DFT results

| Compound | Symmetry | Method | Remark | DD-r2SCANH minimum direct gap minus fundamental gap [eV] |
|---|---|---|---|---|
| NdBrF2 | R-3m, #166 | DD-r2SCANH | 4f levels left out | 0.00 |
| Ag2HgGeS4 | I-42m, #121 | DD-r2SCANH with spin-orbit coupling | - | 0.00 |
| Ga4SnS7 | Pc, #7 | DD-r2SCANH with spin-orbit coupling | - | 0.22 |
| NaSb(PO4)2 | R-3, #148 | DD-r2SCANH with spin-orbit coupling | - | 0.35 |
| alpha-gallium sesquioxide | - | DD-r2SCANH with spin-orbit coupling | - | 0.24 |
| Rb2CdSnTe4 | I-42m | DD-r2SCANH with spin-orbit coupling | - | 0.48 |
| NaNb3O8 | P21/m | DD-r2SCANH with spin-orbit coupling | - | 0.02 |
| Ca2PN3 | Cmce, #64 | DD-r2SCANH | - | 0.04 |